First-principles data

Crystal & Space group & Case & Theory & Formation energy [eV per atom] & expt. \\
\hline
ordered Mg$_{0.75}$Cd$_{0.25}$Te & P$\bar{4}$3m & - & HSEsol & -0.90 & - \\
KPd4Sn2 & I4/mcm & - & r²SCAN & -0.46 & - \\
TbMn$_{4}$Si$_{2}$ & Cmmm & - & r²SCAN & -0.44 & - \\
CaPd$_{2}$Pt$_{3}$ & P6/mmm & - & r²SCAN & -0.55 & - \\
Cd$_{2}$ZnTe$_{3}$ & Cc & - & r2SCAN+rVV10 & -0.52 & - \\
SrPd3Bi2 & C2/m & - & r²SCAN & -0.55 & - \\
TlTaO$_{4}$ & P2/c & - & r²SCAN & -2.16 & - \\
ZrCuSiAs-type LaMnAsO & - & - & r²SCAN & -2.20 & - \\
AgBiGeTe$_{3}$ & Imm2 & - & r2SCAN+rVV10 & -0.10 & - \\
BN$_{4}$S$_{4}$F$_{3}$ & P2$_{1}$/c & - & r2SCAN+rVV10 & -0.69 & - \\
Nb$_{4}$Ge$_{2}$C & Fd$\bar{3}$m & - & r²SCAN & -0.52 & - \\
CsDy$_{5}$S$_{8}$ & C2/m & - & r2SCAN+rVV10 & -2.35 & - \\
ZnInSbSe & R3m & - & r2SCAN+rVV10 & -0.38 & - \\
CsBiZnTe$_{3}$ & Cmcm & - & r2SCAN+rVV10 & -0.69 & - \\
Mo$_{3}$N$_{2}$ & R$\bar{3}$m & - & GGA-PBEsol & -0.50 & - \\
Sr$_{6}$GaN$_{5}$ & P6$_{3}$/mcm & - & HSE & -0.57 & - \\
La4Cu3Si & Pmm2 & - & r²SCAN & -0.30 & - \\
Nd$_{5}$AsS$_{4}$ & I4/m & - & r²SCAN & -2.22 & - \\
ZnAuInSe$_{3}$ & Cm & - & r2SCAN+rVV10 & -0.48 & - \\
CaMgSiO$_{4}$ olivine & - & - & r2SCAN0 & -3.27 & formation enthalpy -2251 kJ/mol (monticellite, 298 K) \\
Sc$_{6}$Te$_{5}$S & C2/m & - & r²SCAN & -1.46 & - \\
HoTi$_{2}$Al$_{4}$ & I4/mmm & - & r²SCAN & -0.48 & - \\
La3NiPt & R3 & - & r²SCAN & -0.62 & - \\
LuYO$_{2}$(O$_{2}$) & Cm & - & HSE & -3.04 & - \\
VW$_{2}$MnB$_{4}$ & Pmm2 & - & r²SCAN & -0.55 & - \\
Mg$_{7}$Sb$_{10}$O$_{18}$Br$_{8}$ & P$\bar{1}$ & - & r2SCAN+U+rVV10 & -1.83 & - \\
LiGaGe2Se6 & Cc & - & r²SCAN & -0.60 & - \\
PdAu & Pmma & no spin & r²SCAN & -0.08 & - \\
Fe$_{5}$NiGa$_{6}$ & Cmmm & - & r²SCAN & -0.11 & - \\
Ag$_{4}$Hg$_{3}$Sn$_{2}$Se$_{9}$ & P1 & - & r²SCAN & -0.27 & - \\
BiPd$_{2}$O$_{4}$ & P$\bar{1}$ & - & r²SCAN & -0.86 & - \\
Sr$_{3}$Ta$_{2}$O$_{8}$ & C2/c & - & r²SCAN & -3.24 & - \\